Calculated properties

Compound; Symmetry; Functional; Remark; Result
orthorhombic NiBaO2; #63; r2SCAN meta-GGA; -; E_form -2.06 eV atom⁻¹
rhombohedral FeK3F6; #148; r²SCAN+U; the magnetic order is undecided; magnetic moment per atom 0.50 μB/atom
rhombohedral V3NbO6; #146; r²SCAN+U; -; magnetic moment per atom 0.20 μB/atom
Cs4PtI2; Cmmm; GGA-PBE; -; volume per atom 66.9 Å³/atom
tetragonal Bi4FeNa4As; #139; r2SCAN meta-GGA; -; E_form -0.31 eV atom⁻¹
triclinic SnTl4Se2S2; #2; HSE06 hybrid DFT; -; computed smallest direct band-gap energy E_g,dir 1.94 eV
orthorhombic FeMnO3; #73; r²SCAN+U; -; "degree of spin polarisation of a current flowing in the best direction 0.0 %; largest altermagnetic band splitting 0.00 eV; mean altermagnetic spin-splitting energy ⟨ΔE⟩ 0.000 eV"
1201-type CoSr2TlO5; #123; r2SCAN meta-GGA; the magnetic order is undecided; "maximum atomic magnetic moment μ_max 2.26 μ_B; saturation magnetization 0.28 T; absolute spin polarisation at the Fermi level 47 %; lowest energy among non-FM spin configurations, referenced to FM 0.0 meV per magnetic atom"
NaAcO2; I41/amd; r2SCAN meta-GGA; -; volume per atom 18.3 Å³/atom
monoclinic BiNa2SbSe4; #10; r²SCAN+rVV10; -; E_form -0.79 eV atom⁻¹
tetragonal Fe2NaAs2; #139; r2SCAN meta-GGA; -; "mass per unit volume 4.85 g/cm3; energy above the lowest-energy combination of other phases -11 meV/atom; cohesive energy 3.53 eV atom⁻¹"
trigonal SnCeI6; #163; HSE06 hybrid DFT; -; computed band gap 0.88 eV